## corundum-type Mg4Nb2O9
r2SCAN meta-GGA results
phonon frequency ω of the strongest Raman-active mode with ω > 50 cm⁻¹: 807 cm^-1
Raman scattering efficiency of the strongest peak above 50 cm⁻¹: 194.5 10⁻⁹ per cm and steradian
combined scattering efficiency of all Raman peaks above 50 cm⁻¹ (longitudinal optical phonons omitted): 493.9 10⁻⁹ per cm and steradian
fraction of the total integrated Raman intensity in the strongest peak: 39 %
maximum zone-center phonon frequency without the nonanalytic correction: 807 cm^-1